DFT results

Formula  Symmetry  Theory  Result
Co2O(PO4)  #91  r²SCAN  formation energy per atom -1.77 eV atom⁻¹
Mn3O2Se  #15  r²SCAN  shear modulus 22 GPa; modulus of elasticity 60 GPa